1. a-InGaO (In:Ga = 1:1), In atom (neighbours O at 2.05, 2.09, 2.12 and 2.17 Å; nearest metal Ga at 3.00 Å; 2.14 Å from the defect) with the most spin in its sphere at an O vacancy (charge +1; the missing O was bonded to 3 In and 1 Ga; nearest metals Ga at 2.1 Å, In at 2.1 Å, In at 2.3 Å, In at 2.5 Å and Ga at 3.3 Å): HSE06 on r2SCAN geometries (remark: a learned potential made the glass; this form is never the stable one in HSE06) Ns↑ − Ns↓ in the atom's PAW sphere 0.084 electrons, atomic p spin population (PAW sphere) 0.068 electrons, nd↑ − nd↓ in the atom's PAW sphere 0.009 electrons
2. amorphous 1:3:2 indium-gallium-zinc oxide, O atom (neighbours Ga at 1.90 Å (which has 4 O), Zn at 2.07 Å (3 O), In at 2.08 Å (6 O), In at 2.42 Å (5 O); 3.24 Å from the defect) at an O vacancy (charge +1; the missing O was bonded to 2 In, 1 Ga and 1 Zn; nearest metals In at 2.1 Å, Zn at 2.2 Å, In at 2.4 Å, Ga at 3.0 Å and Zn at 3.1 Å): LAK on r2SCAN geometries (remark: a learned potential made the glass; this form is never the stable one in HSE06) Ns↑ − Ns↓ in the atom's PAW sphere 0.009 electrons, atomic p spin population (PAW sphere) 0.048 electrons